Computed values

Within HSE06, the O interstitial near the SiO2/4H-SiC(11-20) interface (7.4 Å deep in the 4H-SiC at interface 2, +2 charge state bonded to 1 C + 2 Si, -2 charge state bonded to 4 Si) (remark: one site in one model; its depth differs with its charge; this method missed its lab check) is found to have a Fermi level above the 4H-SiC VBM at which charge states 0 and -2 have equal formation energy of 2.57 eV, a 0/-2 charge-transition level with respect to the 4H-SiC CBM, positive below it of 0.57 eV, a (0/-2) charge transition level above the a-SiO2 VBM of 4.70 eV and an EC − Et (0/-2, a-SiO2) of 2.77 eV.